r2SCAN+D3(BJ) predicts that a (100)-oriented MgBeSn2As4 surface (I-4) (11.6 Å thick film) has an E_vac − E_VBM of 4.80 eV. HSE06 predicts that the (100) surface of Cu2Ge3O8 (C2/m) (14.4 Å film) (remark: not the ground state) has an E_vac − E_VBM of 7.34 eV. N12 gives a 2D slab of ZrTi2Sn2Se10 an E_vac − E_VBM of 5.35 eV. PBEsol gives a (100)-oriented NaBaAgSnSe4 surface (I-4) (7.4 Å thick film) an E_vac − E_VBM of 5.42 eV. r2SCAN+D3(BJ) gives a (11-20)-oriented MgCuAs surface (P3m1) (4.1 Å thick film) an E_vac − E_VBM of 4.77 eV. PBEsol predicts that a (10-10)-oriented LiTl2TiCl6 surface (R-3) (4.0 Å thick film) (remark: doubtful: the smearing may have much effect on the result) has an E_vac − E_VBM of 3.96 eV. r2SCAN gives a (100)-oriented Ca2NbN3 surface (C2/c) (9.2 Å thick film) an E_vac − E_VBM of 4.62 eV. TASK predicts that a (101)-oriented Pb2SeTe surface (I41/amd) (11.2 Å thick film) has an E_vac − E_VBM of 4.55 eV.